Calculated properties

## Al-doped polar orthorhombic ZrO2 (Pca2₁) with Al on 12.5% of cation sites and charge-compensating vacancies on 3.12% of O sites, (001) epitaxial film, +2% biaxial strain, alloy modeled by one Zr28Al4O62 SQS
r²SCAN+rVV10 results
remark: not checked against measurements; the polar phase is strongly distorted; a more distorted form of the stress-free polar phase is lower
lattice constant a: 5.382 Å
lattice constant b: 5.115 Å
lattice constant c: 5.009 Å